Calculated properties

[MS-PBEl] Ba4Te3Se [Im-3m]: hole mass (harmonic mean over directions) = 0.314 m_e
[PBEsol] monoclinic MnLiNaI2Br2 [C2]: hole mass (harmonic mean over directions) = 2.410 m_e, shear modulus (Hill average) = 4.36 GPa, Young's modulus (Hill average) = 11.11 GPa, highest zone-centre vibration of the computed cell = 331.8 cm⁻¹, largest spin moment on one atom = 4.309 μB, Poisson's ratio (Hill average) = 0.273
[PBEsol] orthorhombic SnSr2O4 [Cmce] (remark: doubtful): hole mass (harmonic mean over directions) = 4.323 m_e
[r²SCAN+D3(BJ)] MgY2HfO6 [P21/c]: hole mass (harmonic mean over directions) = 1.192 m_e
[rSCAN] orthorhombic ZnBeTe2 [Pna21]: hole mass (harmonic mean over directions) = 0.340 m_e
[r²SCAN+D3(BJ)] orthorhombic HgSe [Pnma], atomically thin sheet, 3-layer: hole mass (harmonic mean over directions) = 0.171 m_e
[PBEsol] Ca2AgAu3Ge2S8 [P2]: hole mass (harmonic mean over directions) = 0.497 m_e
[r2SCAN] Mg2Zn3Se2Te3 [R3m]: hole mass (harmonic mean over directions) = 0.348 m_e